| Formula | Symmetry | Theory | Remark | Heat of formation [eV atom⁻¹] | experiment |
|---|---|---|---|---|---|
| Ga6 Sc1 Y2 | P6/mmm, no. 191 | DFT-HSE06 | - | -0.69 | - |
| La1 Sc1 Zn4 | P6/mmm, no. 191 | DFT-PBEsol | - | -0.36 | - |
| NaAlSnTe4 | I-4 | AM05 | - | -0.40 | - |
| Cl6 Na1 Rb1 Sr2 | R3, no. 146 | TPSS | doubtful: it includes the strain energy of another functional's geometry | -2.29 | - |
| Au1 Si1 Y1 | P6_3mc, no. 186 | DFT-HSE06 | - | -0.91 | - |
| Cu1 Ga3 Sr2 | P-6m2, no. 187 | DFT-HSE06 | doubtful: it includes the strain energy of another functional's geometry | -0.37 | - |
| Cu4 S3 Se5 Si2 Zn2 | P1, no. 1 | optB88-vdW | doubtful: it includes the strain energy of another functional's geometry | -0.50 | - |
| Cu2 Mg1 Sn1 Te4 | P-42m, no. 111 | LAK | doubtful: it includes the strain energy of another functional's geometry | -0.37 | - |
| Mo3 N4 V1 | P-6m2, no. 187 | DFT (LDA) | doubtful: it includes the strain energy of another functional's geometry | -1.03 | - |
| TaV3CN | Cm | DFT-PBEsol | doubtful: the cells may differ in a second way, such as a distortion that only some of them made, so their differences needn't come from the stated change | -0.78 | - |
| Pt2 S3 Se3 V1 | P3m1, no. 156 | r²SCAN+rVV10 | - | -0.60 | - |
| Cd1 F6 Pb1 | R-3, no. 148 | N12 | doubtful: it includes the strain energy of another functional's geometry | -2.10 | - |
| cubic antiperovskite Mn3CuN | - | BEEF-vdW | not the ground state | -0.11 | - |
| Bi3 Sb1 Se2 Te4 | Pm, no. 6 | HSE06+D3(BJ) | - | -0.30 | - |
| KGaGeS4 | I-4 | DFT-HSE06 | - | -0.82 | - |
| Ni1 Pd3 Si8 | Pm-3m, no. 221 | PET-OMat-S (machine-learned potential) | - | -0.24 | - |
| Bi1 Na1 O6 Ti2 | R3, no. 146 | DFT-HSE06 | - | -2.50 | - |
| Cd2 S7 Zn5 | R3m, no. 160 | r²SCAN+D3(BJ)-ATM | doubtful: it includes the strain energy of another functional's geometry | -0.95 | - |
| TaAl | Cmmm | RPA@r²SCAN | - | -0.25 | TaAl (phase not stated): formation enthalpy -19.2 kcal/mol (298 K) |
| Cu1 F6 Pt1 | R-3, no. 148 | DFT-r2SCAN | - | -1.63 | - |
| Ca1 Hg1 O2 | P6_3/mmc, no. 194 | DFT-PBEsol | - | -1.81 | - |
| Al1 Co4 Ga5 Ir2 | I4/mmm, no. 139 | DFT-r2SCAN | - | -0.34 | - |
| As1 O1 Sc1 Zn1 | R-3m, no. 166 | DFT-r2SCAN | - | -1.84 | - |
| Li1 Mg2 N1 S1 | P4/mmm, no. 123 | DFT-r2SCAN | - | -1.17 | - |